{"formula": "quadruple perovskite LaFe4Cu3O12", "case": "neutral Cu(Fe) center, 40 atoms/cell", "xc": "BEEF-vdW", "remark": "doubtful: the run may have ended in a false, metastable or unconverged electronic or spin state", "spin polarisation of the electronic states near the Fermi level [%]": -21.70, "total magnetic moment per cell [μB]": 19.27}
{"formula": "Ba2Bi2O7", "sg": "Imma", "case": "Sr substituting for Ba (site 2 of 2), 1 in 8", "xc": "GAM", "remark": "doubtful: it includes the strain energy of another functional's geometry", "ΔE_sub [eV]": 0.07}
{"formula": "VW4Si3", "sg": "I4/mcm", "case": "(100) surface, film 9.6 angstroms in thickness", "xc": "r²SCAN", "density of states within about 0.2 eV of the Fermi energy [states/eV per atom]": 0.649}
{"formula": "PdSeI2", "sg": "P21/m", "xc": "PBEsol+DMFT", "max. long-lived d moment (PM state) [μB]": 0.020, "maximum instantaneous local moment of a d shell [μB]": 0.796, "quasiparticle mass enhancement": 1.019}
{"formula": "PdNi4S8", "sg": "F-43m", "case": "(001) surface, 9.4 Å film", "xc": "r²SCAN", "surface energy σ [J m-2]": 0.41}
{"formula": "LiSr4Nb3O12", "sg": "Im-3m", "xc": "PBEsol", "atomic volume [Å^3/atom]": 12.8}
{"formula": "SrCa2Te3", "sg": "P-3m1", "case": "Sb substituting for Te (next to 3 Ca and 3 Sr), 1 in 12", "xc": "r²SCAN", "remark": "doubtful: the moment doesn't fit the electron count, so bands are partly filled on this k-mesh", "total magnetic moment per cell [μB]": 0.889, "largest local magnetic moment (spin contribution) [μB]": 0.417}
{"formula": "ordered Ga2Si0.5Ge0.5O", "sg": "C2", "xc": "PBEsol", "density of states within about 0.4 eV of the Fermi energy [states/eV per atom]": 0.113, "excess enthalpy over a mechanical mixture of I-42d Ga2SiO and I-42d Ga2GeO [meV atom⁻¹]": 0.409}
{"formula": "MgZrPtPd", "sg": "F-43m", "xc": "HISS", "density of states within about 0.4 eV of the Fermi energy [states/eV per atom]": 0.465}
{"formula": "chalcopyrite MgGeP2", "case": "Au(Ge) center, 1 out of 8", "xc": "TM", "computed largest energy gap near the Fermi level [eV]": 1.071, "computed HOMO-LUMO energy gap ΔEHL [eV]": 0.000, "observed": "undoped MgGeP2 (sphalerite, F-43m): band gap 2.0 eV"}
{"formula": "ScTiSi", "sg": "P4/nmm", "xc": "r²SCAN", "atomic volume [Å^3/atom]": 18.2}
{"formula": "Cs2Pb2I3Br3", "sg": "Pmc21", "xc": "HSE06", "atomic volume [Å^3/atom]": 44.0}
{"formula": "CsRb2Ag3As2", "sg": "R-3m", "xc": "PET-MAD-S 1.6+D3(BJ) (machine-learned potential)", "enthalpy of formation [eV atom⁻¹]": -0.43}
{"formula": "Si5C", "sg": "P2/m", "case": "neutral Vac(Si) center (site 5 of 5), 48-atom simulation cell, Si-rich chemical potentials", "xc": "PBEsol", "formation energy E_f [eV]": 0.93}
{"formula": "HgAsP", "case": "(11-20) film, about 9 Å thick (on the ordered crystal's own axes)", "xc": "HSE06", "remark": "doubtful: this k-mesh is coarse for a metal", "EA [eV]": 4.41}
{"formula": "TaMo4CN4", "sg": "P3m1", "case": "P substituting for C, 1 in 4", "xc": "r²SCAN+rVV10", "ΔE_sub [eV]": 1.08}
{"formula": "Ba2Lu2O5", "sg": "Ima2", "case": "P(O) center (site 1 of 3), 1 out of 20", "xc": "WC", "computed HOMO-LUMO energy gap ΔEHL [eV]": 0.534}
{"formula": "ordered Sc2In0.5Ga0.5", "sg": "Amm2", "xc": "PBEsol", "atomic volume [Å^3/atom]": 21.1}
{"formula": "CsReCl6", "sg": "R-3", "case": "(11-20) surface, film 4.7 angstroms in thickness", "xc": "HSE12s", "total magnetic moment per atom [μ_B/atom]": 0.25}
{"formula": "C15 NbCr2", "sg": "Fd-3m", "case": "Cu(Cr) center, 1 out of 16", "xc": "LDA", "remark": "doubtful: it includes the strain energy of another functional's geometry", "ΔE_sub [eV]": 0.54}
{"formula": "ordered MgSe0.5Te0.5", "sg": "Cm", "case": "As(Se) center (site 2 of 2), 1 out of 12", "xc": "PBEsol", "total magnetic moment per cell [μB]": 1, "largest local magnetic moment (spin contribution) [μB]": 0.373}
{"formula": "TlO4Br", "sg": "Pnma", "xc": "LDA", "atomic volume [Å^3/atom]": 15.8}
{"formula": "MnFePt2Ni4", "sg": "C2/m", "case": "Zn(Fe) center, 1 out of 4", "xc": "r²SCAN+rVV10", "remark": "doubtful: it includes the strain energy of another functional's geometry", "ΔE_sub [eV]": -0.49}
{"formula": "BaAu3Si", "sg": "R3m", "case": "(11-20) surface, film 16.9 angstroms in thickness", "xc": "r²SCAN+SOC", "computed electronic band gap [eV]": 0.00}
{"formula": "Y3ScIn4", "sg": "P4/mmm", "xc": "r²SCAN+rVV10", "density of states within about 0.2 eV of the Fermi energy [states/eV per atom]": 0.495}
{"formula": "Ti6PtNiSi8", "sg": "Pm", "case": "neutral Vac(Ti) center (site 6 of 6), 32 atoms/cell", "xc": "LDA", "density of states within about 0.4 eV of the Fermi energy [states/eV per atom]": 0.601}
{"formula": "ordered Ge0.5Si0.5O2", "sg": "Pmmm", "xc": "SCAN", "computed largest energy gap near the Fermi level [eV]": 3.796, "computed HOMO-LUMO energy gap ΔEHL [eV]": 3.796}
{"formula": "Hf3Co2NiSi3", "sg": "P3m1", "xc": "r²SCAN", "density of states within about 0.2 eV of the Fermi energy [states/eV per atom]": 0.249}
{"formula": "C40 CrSi2", "sg": "P6222", "case": "Be substituting for Si, 1 in 18", "xc": "r²SCAN+rVV10", "computed HOMO-LUMO energy gap ΔEHL [eV]": 0.000}
{"formula": "CuAl4", "sg": "R-3m", "case": "(10-11) surface, 12.1 Å film", "xc": "HSE06", "vacuum work function [eV]": 4.29}
{"formula": "ordered Mg0.5Cd0.5S0.25Te0.75", "sg": "Cm", "case": "(010) surface, film 11.1 angstroms in thickness", "xc": "PBEsol", "ionization energy [eV]": 5.61}
{"formula": "MgTiTa2O8", "sg": "C2", "case": "neutral Ti(Ta) center (8-fold site), 24 atoms/cell", "xc": "DD-r²SCANH", "computed largest energy gap near the Fermi level [eV]": 3.598, "computed HOMO-LUMO energy gap ΔEHL [eV]": 0.000, "total magnetic moment per cell [μB]": 1, "largest local magnetic moment (spin contribution) [μB]": 0.157}